Relaxed structures from a DFT study of AlH2(EtCp) adsorbed on Al-terminated Ni2Al3(10-11)

They can include metastable forms and reference structures, such as a clean host or a free molecule. Learned potentials proposed many of the starting structures, and made any amorphous part.

A slab (Al61C7H11Ni30), relaxed in rev-vdW-DF2 with the first 50 atoms held:
109
Lattice="11.7163 0 0 -5.5533 10.3166 0 0 0 27.5" pbc="T T F"
Al 5.361 1.13 6
Al 1.908 3.193 6
Al -1.546 5.256 6
Al 6.716 7.32 6
Al 3.262 9.383 6
Al 2.685 0.572 6.108
Al 8.154 1.882 6.054
Al -0.769 2.635 6.108
Al 4.7 3.946 6.054
Al 7.493 4.698 6.108
Al 1.246 6.009 6.054
Al 4.039 6.762 6.108
Al -2.208 8.072 6.054
Al 0.585 8.825 6.108
Al 6.055 10.136 6.054
Ni 9.837 0.777 7.418
Ni 6.383 2.841 7.418
Ni 2.929 4.904 7.418
Ni -0.524 6.967 7.418
Ni -3.978 9.031 7.418
Ni 7.162 0.221 7.528
Ni 3.708 2.284 7.528
Ni 0.254 4.348 7.528
Ni -3.2 6.411 7.528
Ni 5.063 8.474 7.528
Al 2.598 0.427 8.839
Al -0.856 2.49 8.839
Al 7.407 4.553 8.839
Al 3.953 6.617 8.839
Al 0.499 8.68 8.839
Al 5.391 1.179 8.892
Al 8.184 1.932 8.946
Al 1.937 3.243 8.892
Al 4.73 3.995 8.946
Al -1.517 5.306 8.892
Al 1.276 6.059 8.946
Al 6.746 7.369 8.892
Al -2.178 8.122 8.946
Al 3.292 9.433 8.892
Al 6.085 10.185 8.946
Ni 7.074 0.074 10.257
Ni 3.62 2.138 10.257
Ni 0.166 4.201 10.257
Ni -3.287 6.264 10.257
Ni 4.975 8.328 10.257
Ni 0.945 1.582 10.366
Ni 9.207 3.645 10.366
Ni 5.753 5.708 10.366
Ni 2.299 7.771 10.366
Ni -1.155 9.835 10.366
Al 8.102 1.805 11.627
Al 4.659 3.857 11.625
Al 1.181 5.918 11.628
Al 2.591 0.414 11.721
Al 5.422 1.215 11.741
Al -0.838 2.52 11.708
Al 1.963 3.287 11.74
Al 3.97 6.627 11.681
Al -2.281 7.975 11.724
Al 0.495 8.693 11.675
Al 3.311 9.48 11.736
Al 6.013 10.035 11.67
Al 7.443 4.62 11.768
Al -1.493 5.339 11.803
Al 6.772 7.416 11.822
Ni 2.207 7.603 13.099
Ni 9.873 0.845 13.2
Ni 0.839 1.409 13.17
Ni 6.418 2.894 13.209
Ni 9.083 3.476 13.192
Ni 2.96 4.997 13.218
Ni 5.641 5.494 13.2
Ni -0.464 7.051 13.214
Ni -1.24 9.701 13.171
Ni -3.902 9.131 13.488
Al 5.424 1.096 14.433
Al 8.029 1.61 14.402
Al 1.743 3.291 14.411
Al 4.452 3.593 14.372
Al 1.13 5.871 14.422
Al 4.045 6.798 14.416
Al 0.66 8.867 14.407
Al 3.279 9.329 14.419
Al 2.788 0.802 14.487
Al -0.806 2.612 14.469
Al 6.656 7.271 14.542
Al 5.84 9.988 14.51
Al 7.385 4.503 14.647
Al -1.475 5.194 14.56
Al -2.103 7.968 14.638
H 2.502 0.528 16.227
Al -3.986 9.401 16.17
C -2.367 5.77 16.32
H 6.19 10.199 16.25
C 7.846 5.394 16.39
C 7.116 6.756 16.482
C -2.256 7.304 16.581
H 6.15 6.684 17.008
H -0.126 7.298 16.972
H -0.817 9.762 17.034
H -1.803 5.207 17.091
C -3.626 7.737 17.153
H 7.643 4.766 17.278
C -1.06 7.63 17.472
C -0.914 9.088 17.903
H -3.659 7.687 18.26
H -1.139 6.995 18.381
H -0.018 9.228 18.526
H -1.784 9.422 18.489

A slab (Al61C7H11Ni30), relaxed in rev-vdW-DF2 with the first 50 atoms held:
109
Lattice="11.7163 0 0 -5.5533 10.3166 0 0 0 27.5" pbc="T T F"
Al 5.361 1.13 6
Al 1.908 3.193 6
Al -1.546 5.256 6
Al 6.716 7.32 6
Al 3.262 9.383 6
Al 2.685 0.572 6.107
Al 8.154 1.882 6.054
Al -0.769 2.635 6.107
Al 4.7 3.946 6.054
Al 7.493 4.698 6.107
Al 1.246 6.009 6.054
Al 4.039 6.762 6.107
Al -2.208 8.072 6.054
Al 0.585 8.825 6.107
Al 6.055 10.136 6.054
Ni 9.837 0.777 7.418
Ni 6.383 2.841 7.418
Ni 2.929 4.904 7.418
Ni -0.524 6.967 7.418
Ni -3.978 9.031 7.418
Ni 7.162 0.221 7.528
Ni 3.708 2.284 7.528
Ni 0.254 4.348 7.528
Ni -3.2 6.411 7.528
Ni 5.063 8.474 7.528
Al 2.598 0.427 8.839
Al -0.856 2.49 8.839
Al 7.407 4.553 8.839
Al 3.953 6.617 8.839
Al 0.499 8.68 8.839
Al 5.391 1.179 8.892
Al 8.184 1.932 8.946
Al 1.937 3.243 8.892
Al 4.73 3.995 8.946
Al -1.517 5.306 8.892
Al 1.276 6.059 8.946
Al 6.746 7.369 8.892
Al -2.178 8.122 8.946
Al 3.292 9.433 8.892
Al 6.085 10.185 8.946
Ni 7.074 0.074 10.257
Ni 3.62 2.138 10.257
Ni 0.166 4.201 10.257
Ni -3.287 6.264 10.257
Ni 4.975 8.328 10.257
Ni 0.945 1.582 10.366
Ni 9.207 3.645 10.366
Ni 5.753 5.708 10.366
Ni 2.299 7.771 10.366
Ni -1.155 9.835 10.366
Al 8.104 1.786 11.634
Al 4.646 3.85 11.635
Al 1.199 5.928 11.65
Al 2.603 0.439 11.733
Al -0.839 2.504 11.699
Al 7.413 4.577 11.697
Al -1.486 5.343 11.746
Al 3.965 6.626 11.698
Al 6.799 7.44 11.705
Al -2.254 7.988 11.665
Al 0.513 8.712 11.72
Al 5.993 10.045 11.701
Al 5.422 1.214 11.765
Al 1.955 3.294 11.761
Al 3.306 9.465 11.812
Ni 9.099 3.483 13.125
Ni 9.855 0.865 13.226
Ni 0.85 1.415 13.193
Ni 5.624 5.475 13.179
Ni -0.467 7.021 13.224
Ni 2.213 7.606 13.217
Ni -1.28 9.656 13.207
Ni 6.434 2.929 13.254
Ni 2.986 5 13.274
Ni -3.904 9.142 13.4
Al 6.659 7.296 14.293
Al 8.043 1.704 14.418
Al 1.838 3.222 14.447
Al 4.509 3.614 14.416
Al 7.564 4.795 14.439
Al -1.521 5.191 14.437
Al 1.113 5.803 14.445
Al 5.438 1.065 14.457
Al -0.782 2.652 14.454
Al 4.106 6.853 14.459
Al -2.267 7.744 14.49
Al 0.575 8.827 14.474
Al 2.747 0.7 14.562
Al 3.163 9.436 14.628
Al 5.844 10.034 14.565
Al -3.867 8.963 16.105
H -2.354 8.111 16.225
H 2.427 0.198 16.274
C 3.969 9.231 16.535
C 5.424 9.806 16.586
C 4.157 7.81 16.947
H 11.019 0.48 17.068
H 6.559 5.757 17.083
H 3.322 7.111 17.085
H 3.265 9.753 17.215
C 6.287 8.745 17.333
C 5.426 7.525 17.38
C 5.905 6.197 17.868
H 5.048 5.51 17.974
H 6.599 9.028 18.358
H 7.61 6.878 19.052
C 6.706 6.263 19.173
H 7.025 5.257 19.479
H 6.106 6.695 19.987

A slab (Al61C7H11Ni30), relaxed in rev-vdW-DF2 with the first 50 atoms held:
109
Lattice="11.7163 0 0 -5.5533 10.3166 0 0 0 27.5" pbc="T T F"
Al 5.361 1.13 6
Al 1.908 3.193 6
Al -1.546 5.256 6
Al 6.716 7.32 6
Al 3.262 9.383 6
Al 2.685 0.572 6.108
Al 8.154 1.882 6.054
Al -0.769 2.635 6.108
Al 4.7 3.946 6.054
Al 7.493 4.698 6.108
Al 1.246 6.009 6.054
Al 4.039 6.762 6.108
Al -2.208 8.072 6.054
Al 0.585 8.825 6.108
Al 6.055 10.136 6.054
Ni 9.837 0.777 7.418
Ni 6.383 2.841 7.418
Ni 2.929 4.904 7.418
Ni -0.524 6.967 7.418
Ni -3.978 9.031 7.418
Ni 7.162 0.221 7.528
Ni 3.708 2.284 7.528
Ni 0.254 4.348 7.528
Ni -3.2 6.411 7.528
Ni 5.063 8.474 7.528
Al 2.598 0.427 8.839
Al -0.856 2.49 8.839
Al 7.407 4.553 8.839
Al 3.953 6.617 8.839
Al 0.499 8.68 8.839
Al 5.391 1.179 8.892
Al 8.184 1.932 8.946
Al 1.937 3.243 8.892
Al 4.73 3.995 8.946
Al -1.517 5.306 8.892
Al 1.276 6.059 8.946
Al 6.746 7.369 8.892
Al -2.178 8.122 8.946
Al 3.292 9.433 8.892
Al 6.085 10.185 8.946
Ni 7.074 0.074 10.257
Ni 3.62 2.138 10.257
Ni 0.166 4.201 10.257
Ni -3.287 6.264 10.257
Ni 4.975 8.328 10.257
Ni 0.945 1.582 10.366
Ni 9.207 3.645 10.366
Ni 5.753 5.708 10.366
Ni 2.299 7.771 10.366
Ni -1.155 9.835 10.366
Al 4.641 3.882 11.644
Al -2.236 7.988 11.643
Al 6.02 10.048 11.645
Al 2.623 0.444 11.711
Al 8.095 1.806 11.652
Al -0.833 2.53 11.718
Al 7.41 4.576 11.714
Al 1.19 5.906 11.661
Al 0.51 8.718 11.732
Al 3.329 9.491 11.716
Al 5.402 1.236 11.77
Al 1.972 3.278 11.755
Al -1.503 5.351 11.76
Al 3.987 6.671 11.763
Al 6.795 7.407 11.758
Ni 2.172 7.593 13.122
Ni 9.905 0.875 13.237
Ni 0.84 1.399 13.192
Ni 9.089 3.451 13.206
Ni 2.957 4.988 13.248
Ni 5.631 5.527 13.243
Ni -1.253 9.635 13.249
Ni 6.435 2.933 13.273
Ni -0.459 7.028 13.255
Ni -3.903 9.118 13.25
Al 7.994 1.57 14.427
Al 1.851 3.211 14.442
Al 4.502 3.646 14.403
Al -1.507 5.208 14.448
Al 6.648 7.346 14.445
Al -2.385 7.741 14.4
Al 3.302 9.339 14.372
Al 5.915 9.881 14.422
Al 2.744 0.673 14.455
Al 5.39 1.089 14.465
Al -0.743 2.676 14.491
Al 7.557 4.806 14.452
Al 1.144 5.827 14.575
Al 3.998 6.762 14.604
Al 0.62 8.798 14.581
H 1.336 6.131 16.241
H 0.991 8.474 16.224
Al 2.501 7.456 16.675
H 4.541 4.407 17.195
H 6.095 6.424 17.342
H 6.157 3.999 17.828
C 5.238 4.566 18.038
H 5.144 8.951 18.046
C 5.54 6.051 18.224
C 4.298 8.325 18.326
C 4.328 6.914 18.434
C 2.972 8.777 18.515
H 2.627 9.808 18.486
C 3.005 6.478 18.704
H 2.678 5.45 18.842
C 2.149 7.629 18.768
H 4.771 4.128 18.933
H 1.095 7.635 19.038
H 6.228 6.18 19.078

A slab (Al61C7H11Ni30), relaxed in rev-vdW-DF2 with the first 50 atoms held:
109
Lattice="11.7163 0 0 -5.5533 10.3166 0 0 0 27.5" pbc="T T F"
Al 5.361 1.13 6
Al 1.908 3.193 6
Al -1.546 5.256 6
Al 6.716 7.32 6
Al 3.262 9.383 6
Al 2.685 0.572 6.108
Al 8.154 1.882 6.054
Al -0.769 2.635 6.108
Al 4.7 3.946 6.054
Al 7.493 4.698 6.108
Al 1.246 6.009 6.054
Al 4.039 6.762 6.108
Al -2.208 8.072 6.054
Al 0.585 8.825 6.108
Al 6.055 10.136 6.054
Ni 9.837 0.777 7.418
Ni 6.383 2.841 7.418
Ni 2.929 4.904 7.418
Ni -0.524 6.967 7.418
Ni -3.978 9.031 7.418
Ni 7.162 0.221 7.528
Ni 3.708 2.284 7.528
Ni 0.254 4.348 7.528
Ni -3.2 6.411 7.528
Ni 5.063 8.474 7.528
Al 2.598 0.427 8.839
Al -0.856 2.49 8.839
Al 7.407 4.553 8.839
Al 3.953 6.617 8.839
Al 0.499 8.68 8.839
Al 5.391 1.179 8.892
Al 8.184 1.932 8.946
Al 1.937 3.243 8.892
Al 4.73 3.995 8.946
Al -1.517 5.306 8.892
Al 1.276 6.059 8.946
Al 6.746 7.369 8.892
Al -2.178 8.122 8.946
Al 3.292 9.433 8.892
Al 6.085 10.185 8.946
Ni 7.074 0.074 10.257
Ni 3.62 2.138 10.257
Ni 0.166 4.201 10.257
Ni -3.287 6.264 10.257
Ni 4.975 8.328 10.257
Ni 0.945 1.582 10.366
Ni 9.207 3.645 10.366
Ni 5.753 5.708 10.366
Ni 2.299 7.771 10.366
Ni -1.155 9.835 10.366
Al 8.101 1.806 11.623
Al 1.195 5.926 11.648
Al 6.02 10.037 11.639
Al 2.619 0.446 11.725
Al -0.835 2.509 11.685
Al 4.638 3.848 11.665
Al 7.408 4.556 11.672
Al 3.965 6.669 11.741
Al -2.267 7.983 11.676
Al 0.505 8.684 11.718
Al 3.308 9.491 11.744
Al 5.42 1.212 11.763
Al 1.956 3.29 11.755
Al -1.497 5.351 11.781
Al 6.775 7.396 11.814
Ni 5.638 5.572 13.129
Ni 9.887 0.888 13.209
Ni 0.853 1.402 13.158
Ni 6.419 2.912 13.241
Ni 9.122 3.457 13.184
Ni 3.009 4.959 13.24
Ni 2.189 7.589 13.209
Ni -1.252 9.665 13.204
Ni -0.499 7.04 13.32
Ni -3.927 9.088 13.286
Al 7.511 4.764 14.333
Al 7.957 1.548 14.361
Al -0.686 2.674 14.431
Al 1.992 3.142 14.44
Al 1.128 5.729 14.407
Al 3.342 9.334 14.421
Al 5.903 9.916 14.402
Al 2.661 0.562 14.521
Al 5.26 1.186 14.465
Al -1.492 5.193 14.533
Al 0.657 8.932 14.469
Al 4.686 3.862 14.576
Al 3.972 6.703 14.611
Al 6.632 7.324 14.614
Al -2.318 7.932 14.553
H -1.689 5.309 16.374
Al -3.203 6.131 16.381
H -2.468 7.705 16.359
C 4.622 6.481 16.537
C 6.07 7.058 16.653
H 8.176 2.987 16.823
C 4.817 5.038 16.885
H 3.981 4.334 17.001
H 6.086 8.06 17.11
H 3.9 6.954 17.235
C 6.05 4.773 17.427
C 6.877 6.016 17.498
H 5.772 2.674 17.684
C 7.9 3.054 17.891
C 6.437 3.47 18.061
H 8.083 2.07 18.345
H 8.586 3.775 18.361
H 7.044 6.293 18.56
H 6.224 3.555 19.145

A slab (Al61C7H11Ni30), relaxed in rev-vdW-DF2 with the first 50 atoms held:
109
Lattice="11.7163 0 0 -5.5533 10.3166 0 0 0 27.5" pbc="T T F"
Al 5.361 1.13 6
Al 1.908 3.193 6
Al -1.546 5.256 6
Al 6.716 7.32 6
Al 3.262 9.383 6
Al 2.685 0.572 6.108
Al 8.154 1.882 6.054
Al -0.769 2.635 6.108
Al 4.7 3.946 6.054
Al 7.493 4.698 6.108
Al 1.246 6.009 6.054
Al 4.039 6.762 6.108
Al -2.208 8.072 6.054
Al 0.585 8.825 6.108
Al 6.055 10.136 6.054
Ni 9.837 0.777 7.418
Ni 6.383 2.841 7.418
Ni 2.929 4.904 7.418
Ni -0.524 6.967 7.418
Ni -3.978 9.031 7.418
Ni 7.162 0.221 7.528
Ni 3.708 2.284 7.528
Ni 0.254 4.348 7.528
Ni -3.2 6.411 7.528
Ni 5.063 8.474 7.528
Al 2.598 0.427 8.839
Al -0.856 2.49 8.839
Al 7.407 4.553 8.839
Al 3.953 6.617 8.839
Al 0.499 8.68 8.839
Al 5.391 1.179 8.892
Al 8.184 1.932 8.946
Al 1.937 3.243 8.892
Al 4.73 3.995 8.946
Al -1.517 5.306 8.892
Al 1.276 6.059 8.946
Al 6.746 7.369 8.892
Al -2.178 8.122 8.946
Al 3.292 9.433 8.892
Al 6.085 10.185 8.946
Ni 7.074 0.074 10.257
Ni 3.62 2.138 10.257
Ni 0.166 4.201 10.257
Ni -3.287 6.264 10.257
Ni 4.975 8.328 10.257
Ni 0.945 1.582 10.366
Ni 9.207 3.645 10.366
Ni 5.753 5.708 10.366
Ni 2.299 7.771 10.366
Ni -1.155 9.835 10.366
Al 4.655 3.868 11.639
Al 1.203 5.917 11.629
Al -2.257 7.978 11.62
Al 5.995 10.07 11.63
Al 2.605 0.46 11.682
Al 8.103 1.788 11.69
Al -0.857 2.495 11.733
Al 7.425 4.591 11.735
Al 6.782 7.414 11.737
Al 0.514 8.697 11.693
Al 5.409 1.226 11.754
Al 1.97 3.28 11.753
Al -1.497 5.342 11.754
Al 3.985 6.667 11.763
Al 3.317 9.474 11.819
Ni -1.274 9.654 13.124
Ni 0.84 1.404 13.195
Ni 6.429 2.91 13.243
Ni 9.099 3.47 13.214
Ni 2.983 4.974 13.239
Ni 5.628 5.531 13.23
Ni -0.5 7.043 13.219
Ni 2.172 7.559 13.199
Ni -3.9 9.117 13.181
Ni 9.863 0.889 13.438
Al 5.906 9.761 14.316
Al 2.736 0.616 14.422
Al 5.38 1.061 14.445
Al 1.97 3.15 14.433
Al 4.563 3.662 14.417
Al -1.651 5.313 14.443
Al 1.02 5.66 14.375
Al 6.717 7.304 14.433
Al -2.367 7.859 14.403
Al 0.551 8.843 14.426
Al -0.648 2.844 14.496
Al 7.478 4.718 14.509
Al 7.949 1.725 14.576
Al 3.991 6.694 14.639
Al 3.145 9.308 14.558
Al 9.982 0.944 16.073
H -0.863 2.438 16.213
H 8.429 1.741 16.29
C 3.936 7.391 16.575
C 3.382 8.858 16.58
H -3.749 10.057 16.823
H 2.38 8.921 17.032
H 3.293 6.69 17.148
C 5.273 7.533 17.213
H 5.939 6.682 17.395
C 4.414 9.718 17.365
C 5.555 8.792 17.639
H 0.821 0.942 17.694
C 1.42 0.027 17.818
H 4.024 10.142 18.314
H 2.286 0.276 18.448
C -4.951 9.198 18.425
H -4.302 8.318 18.567
H 6.433 9.508 19.435
